Computed values

BaSc₂O₂ in I4/mmm by BLYP => formation energy per atom -2.41 eV/atom
BaLaAg₂Sb₂ in P3̄m1 by PET-MAD-S 1.6 (machine-learned potential) (remark: without LO-TO splitting) => highest optical phonon frequency at Γ 150 cm^-1